{"compound": "zinc metastannate", "space_group": "C2/m, #12", "system": "biaxially strained by +0.8% in the (100) plane", "method": "GGA-PBE", "energy relative to the unstrained cell [meV/atom]": 0.746, "mean in-plane stress, positive in tension [GPa]": 1.314}